| compound | space group | system | method | remark | Fermi velocity averaged over the Fermi surface [10⁵ m/s] |
|---|---|---|---|---|---|
| CaZrIr2 | P4/mmm | -3% biaxial strain in the (001) plane | SOGGA | doubtful | 7.138 |